{"compound": "rhombohedral BiAlO3", "space_group": "R3c", "method": "HSE", "calculated minimum direct band gap [eV]": 4.14}